First-principles data

When indium mononitride (+2.4% biaxial strain in the (0001) plane) is calculated with DFT (PBEsol), the strain along the (0001) plane normal is -1.983 %.

We ran DFT (PBEsol) on wurtzite carborundum (+0.8% biaxial strain in the (0001) plane) and found that its strain along the (0001) plane normal is -0.162 %.